According to r²SCAN, V_O near the a-Hf₀.₅Zr₀.₅O₂/a-SiO₂ interface (interface 1, depth 5.6 Å into a-Hf₀.₅Zr₀.₅O₂, 3 zirconium neighbors) (remark: one site in one model; shallow levels aren't counted; a lower structure may be missing) has a q(EF = E_VBM), a-Hf₀.₅Zr₀.₅O₂ of 2 e and a defect charge state with the Fermi level at the conduction band edge of amorphous Hf₀.₅Zr₀.₅O₂ of -2 e.